With rev-vdW-DF2, we obtain for MgGeSi2O6 [R3] a CBM effective mass of 1.18 mₑ.
Calculations on an isolated sheet of ordered Hf₀.₅Zr₀.₅Se₂ [C2/m] (layer count 2) with PBE+D3(BJ) (remark: doubtful) yield a CBM effective mass of 0.32 mₑ.
With DFT (LDA), we obtain for Janus SnSSe a CBM effective mass of 0.30 mₑ.
Calculations on Nb₂VTaO₁₀ [P1] with DFT (PBE) yield a CBM effective mass of 1.51 mₑ.